Si(100)-2×1 with the dangling bond of every dimer atom saturated by one H, etch step (*Si)2(*SiH)SiH + HCl(g) → (*Si)2SiHCl + *SiH2 (HCl breaking the Si-Si dimer bond; doped with P; P in place of a subsurface Si, two bonds from the site), simulation box with 1.18 nm² in-plane area
functional: HSE06-D3(BJ)//r2SCAN+rVV10
remark: not checked against measurements; a state is metallic, and so sensitive to the k-mesh; its electronic state is in doubt
E$_{ads}$ of the reactant (negative if bound): -0.18 eV

non-crystalline SiO$_{2}$ with 4.1 surface OH per nm², reaction O-SiHMe2* + H2O → O-SiMe2(OH)* + H2 (co-reactant's ligand exchange; following O-H* + SiH2Me2 → O-SiHMe2* + H2; the grafted Si is bonded to one O of the surface), slab model with a 1.45 nm² lateral cell
functional: r2SCAN+rVV10
remark: not checked against measurements; one patch of a glass that a learned potential made
reactant adsorption energy (negative if bound): -0.52 eV
reaction energy with both reactants and products at infinite separation: -1.35 eV
reaction energy for the lowest-energy site found, between separated reactants and separated products: -1.40 eV
reaction energy from separated reactants to adsorbed products, before desorption: -1.39 eV
desorption energy of the gaseous product: 0.04 eV